Task: estimate the r2SCAN result for FePt2Ni (P4/mmm, No. 123).
Answer: D(E) averaged from about 0.2 eV below to about 0.2 eV above E_F 0.555 states/eV per atom, spin polarization near the Fermi level -50.88 % and highest spin moment of any atom 3.449 Bohr magnetons

Q: What does PBEsol give for KHgI3 (Pm-3m, No. 221)?
A: The D(E) averaged from about 0.2 eV below to about 0.2 eV above E_F is 0.250 states/eV per atom.